With r²SCAN+rVV10, we obtain for the reaction Ru(cymene)(chd) → Ru(cymene)* + chd (with further changes of bonds; Ru(cymene)(chd) = (1,3-cyclohexadiene)(p-cymene)ruthenium) on TiN(111), with a full layer of O in the places of the next N, and H on one O in three (0.93 nm² cell) (remark: not checked against measurements) a ΔEr for non-interacting reactants going to non-interacting products, with the surface annealed of 0.55 eV.
With rev-vdW-DF2//r²SCAN+rVV10, we obtain for the reaction O-[C3H9Si]* + InCp → O-In* + [C3H9Si]C5H5 (InCp = (cyclopentadienyl)indium) at a full inhibitor layer of (dimethylamino)trimethylsilane (bound by SiMe3(NMe2) + H* → SiC3H9* + C2H7N; 2.5 per nm²) on a-HfO2 with a surface OH coverage of 6.7 per nm² (surface cell area 1.19 nm²) (remark: not checked against measurements; one patch of a glass that a learned potential made) an adsorbed-product state energy with respect to the isolated reactants of 0.45 eV and an energy of the separated products relative to the separated reactants of 0.66 eV.
With rev-vdW-DF2//r²SCAN+rVV10, we obtain for the reaction HfCl4 → HfCl3* + Cl* at a full inhibitor layer of pinacolborane (bound by HBpin → BC6H12O2* + ½ H2; 2.7 per nm²) on bare W(110) (1.48 nm² cell) (remark: not checked against measurements; the inhibitors move aside, over an unknown barrier) an adsorbed-product state energy with respect to the isolated reactants of -0.28 eV.
With r²SCAN+rVV10, we obtain for the reaction Ru(tmm)(CO)3 → Ru(tmm)(CO)2* + CO* (Ru(tmm)(CO)3 = tricarbonyl(trimethylenemethane)ruthenium) at a full inhibitor layer of acetone (bound by acetone → C3H5O* + ½ H2; 4.4 per nm²) on Ru (0001), bare (surface cell area 1.57 nm²) (remark: not checked against measurements; the inhibitors move aside, over an unknown barrier) an adsorbed-product state energy with respect to the isolated reactants of -2.25 eV.
With rev-vdW-DF2//r²SCAN+rVV10, we obtain for the reaction [C7H5O2]* + HfCl4 → Cl* + [C7H5O2]HfCl3 at a full inhibitor layer of benzoic acid (bound by PhCOOH + OH* → C7H5O2* + H2O; 3.4 per nm²), less one molecule per cell, on a-SiO2 with a surface OH coverage of 4.1 per nm² (surface cell area 1.45 nm²) (remark: not checked against measurements; one patch of a glass that a learned potential made; the slab has a lower form) an energy of the separated products relative to the separated reactants of 0.41 eV.
Calculations on the reaction HfCp(NMe2)3 → C11H22HfN3* + H* (by C-H scission; HfCp(NMe2)3 = (cyclopentadienyl)tris(dimethylamido)hafnium) on Cu (100), bare (surface cell area 1.01 nm²) with optB88-vdW//r²SCAN+rVV10 (remark: not checked against measurements) yield an adsorbed-product state energy with respect to the isolated reactants of -0.66 eV.